With LDA on PBEsol geometries, we obtain for amorphous Ru72Si18O10 (melt-quenched) (remark: its elements have begun to separate, so it may depend on the cell's size; a learned potential made the glass) a density of states at the Fermi level of 0.82 states/(eV atom).